Q: What does hybrid DFT (HSE06) give for Sc2Sb2SeS (P4mm, No. 99) (remark: doubtful: it includes the strain energy of another functional's geometry)?
A: The ΔH_mix relative to ScSbS (P4/nmm) and ScSbSe (P4/nmm) is 9.188 meV/atom.